Compound	Symmetry	Theory	Density of states within about 0.4 eV of the Fermi level [states/eV per atom]
ZrTiSn	P4/nmm	HSEsol	0.678